The reaction Si-O + H2O → Si-OH + H-O of one molecule with one Si-O bond in amorphous SiO2 with one OH group to six Si (modelled as Si36O75H6) (at one 1.64 Å bond picked for a low transition state, with the attacked Si bonded to 4 O, and the leaving O to 2 Si at an angle of 120° to the bond) was studied in r2SCAN+rVV10 (remark: not checked against measurements; the glass is a bond-switching model), where its initial-state energy (molecule next to the bond) referenced to the free gas and the bare glass equals -0.58 eV. a 4-layer stack of GaSe in AbbA BccB CaaC AbbA stacking (sites lettered from the bottom, anions in capitals) was studied in optB86b-vdW (remark: not checked against measurements), where its cell parameter a (kept at the isolated-layer value) equals 3.773 Å, its binding energy per pair of adjacent layers equals 18.73 meV/Å^2, its electrostatic potential step Δφ across the slab (vacuum above minus below) equals -70.6 mV and its vertical 2D polarization (up is positive) equals -0.625 pC/m.